At the DFT (r2SCAN) level, Ba$_{3}$AgAl$_{4}$ (Pmmn, orthorhombic) shows a mean atomic volume of 32.0 Å3/atom. At the DFT (r2SCAN) level, Ca$_{3}$Fe$_{2}$N$_{4}$ (Imm2, orthorhombic) shows a single-crystal elastic constant C11 of 131 GPa, a single-crystal elastic constant C12 of 68.7 GPa, a single-crystal elastic constant C13 of 32.1 GPa, a single-crystal elastic constant C22 of 190 GPa, a single-crystal elastic constant C23 of 75.6 GPa and a single-crystal elastic constant C33 of 95.9 GPa. At the DFT (r2SCAN) level, Sc2Zn16Sn (R3m) shows an unscreened free-carrier plasma energy ħω_p of 4.24 eV, a lowest principal unscreened plasma frequency of 3.95 eV, a position of the lowest plasmon resonance of 12.87 eV, an α$_{s}$ (opaque sample) of 35 %, a VLT (10 nm film) of 11 % and a width of the hyperbolic frequency range of 0.00 eV. At the r2SCAN+rVV10 level, C$_{11}$H$_{9}$N$_{5}$O (P2$_{1}$, monoclinic) shows a m*$_{DOS}$ (electrons) of 3.6 m₀, an effective density of states in the conduction band at room temperature of 1.7e+20 cm⁻³, an energy distance from the lowest conduction band to the next of 0.00 eV, a m$_{h}$* of 2.8 m₀, a density of states effective mass of holes of 4.1 m₀ and an effective density of states in the valence band at room temperature of 2.1e+20 cm⁻³. At the DFT (r2SCAN) level, LiAgPdF$_{6}$ (P$\bar{3}$1c, trigonal) shows a n(Ag 4d) per atom summed over filled states of 9.8, an occupied Ag 4d band center relative to the valence band maximum of -0.90 eV, a n(Pd 4d) per atom summed over filled states of 7.6, an occupied Pd 4d band center relative to the valence band maximum of -4.25 eV, a n(F 2p) per atom summed over filled states of 5.6 and an occupied F 2p band center relative to the valence band maximum of -4.13 eV. According to r2SCAN shifted to the HSE06 gap, RbUSbO$_{6}$ (Imma, orthorhombic) has a refractive index for 589 nm light polarised parallel to the a-axis of 1.95, a real part of the refractive index for E ∥ b at 589 nm of 1.97 and a refractive index along the c axis at 589 nm of 1.94. At the DFT (r2SCAN) level, La14ScMg (P4/mmm) shows a V$_{zz}$ at the Sc nucleus of -0.63 ×10²¹ V/m², a η$_{Q}$(Sc) of 0.00, a magnitude of the Sc quadrupole coupling constant of 3.36 MHz, a highest nuclear quadrupole resonance frequency of scandium of 0.720 MHz, a V$_{zz}$ at the Mg nucleus of 0.05 ×10²¹ V/m² and a η$_{Q}$(Mg) of 0.00. At the DFT (r2SCAN) level, Ba$_{2}$Au$_{6}$GeSb (C2/m, monoclinic) shows an unscreened free-carrier plasma energy ħω_p of 4.31 eV, a lowest principal unscreened plasma frequency of 3.02 eV, a position of the lowest plasmon resonance of 9.48 eV, a −Re(ε)/Im(ε) at a wavelength of 633 nm of 0.55, an α$_{s}$ (opaque sample) of 37 % and a VLT (10 nm film) of 36 %. According to r2SCAN shifted to the HSE06 gap, BiMg$_{2}$RhO$_{6}$ (R3, rhombohedral) has an ordinary-ray index of refraction at a wavelength of 589 nm of 3.73 and a refractive index along the c axis at 589 nm of 6.01. According to r2SCAN shifted to the HSE06 gap, CaGa$_{2}$SnO$_{6}$ (R3, rhombohedral) has a long-wavelength limit of the optical refractive index n$_{∞}$ of 1.93, a high-frequency dielectric constant ε$_{∞}$ of 3.72, a real part of the complex refractive index at 589 nm of 1.97, a long-wavelength birefringence of 0.040, a double refraction for 589 nm light of 0.041 and a reciprocal dispersive power of 36. In experiments on NbS2 (2H, P63/mmc), the band gap is 0 eV (a metal, no gap). At the hybrid DFT (HSE06) level, niobium disulfide (Cmcm, orthorhombic) shows a theoretical energy gap of 0.49 eV. According to DFT (r2SCAN), BaAlGeH (P3m1, trigonal) has an electron effective mass of 0.37 m₀. According to DFT (r2SCAN), Li$_{3}$U$_{3}$VSe$_{8}$ (R$\bar{3}$m, rhombohedral) has a theoretical energy gap including spin-orbit interaction of 0.00 eV. At the DFT (r2SCAN) level, CsSb$_{2}$F$_{11}$ (P2$_{1}$/c, monoclinic) shows an electron effective mass at 8° from the a axis of 0.97 m₀, an electron effective mass along the b axis of 1.0 m₀ and a m$_{e}$* at 8° from the ab-plane normal of 1.0 m₀. According to r2SCAN+rVV10, C$_{10}$H$_{14}$MnO$_{9}$ (P$\bar{1}$, triclinic) has a single-crystal elastic constant C24 of -8.7 GPa, a single-crystal elastic constant C25 of -0.2 GPa, a single-crystal elastic constant C26 of -6.9 GPa, a single-crystal elastic constant C34 of -16.5 GPa, a single-crystal elastic constant C35 of -19.6 GPa and a single-crystal elastic constant C36 of 6.3 GPa. According to DFT (r2SCAN), Sc2PdGa (Fm-3m) has an absorption cross section per unit volume of a small sphere in water from 400 to 700 nm of 18 μm²/μm³ and an absorption cross section per unit volume of a small sphere in water from 700 to 1350 nm of 12 μm²/μm³.